Simulation summary

| formula | space group | functional | remark | result |
|---|---|---|---|---|
| TaW2CN2 | Cm | BEEF-vdW | - | computed Eg 0.00 eV |
| Ga₇PSb₆ | I4̄m2, tetragonal | HISS | - | computed Eg 1.10 eV |
| RbCaSbBr₆ | P312, trigonal | DFT-HSE06 | - | computed Eg 3.87 eV |
| aluminum selenide (AlSe₂) | C2/m, monoclinic | rVV10 | - | volume 23.2 Å3/atom |
| ZrRh2Cu | P4/mmm | DFT-HSE06 | without LO-TO splitting | highest phonon wavenumber at q = 0 (without LO–TO splitting) 220 cm^-1 |
| Ce2O2S | P-3m1 | DFT-r2SCAN | - | volume 18.7 Å3/atom |
| calcium lutetium selenide (CaLuSe₂) | R3̄m, rhombohedral | DFT-PBEsol | - | θD from the mean sound velocity 295.4 K |
| Sc₃Al intermetallic | Pm3̄m, cubic | DFT-r2SCAN | - | electrical resistivity at 300 K 47.2 μΩ·cm |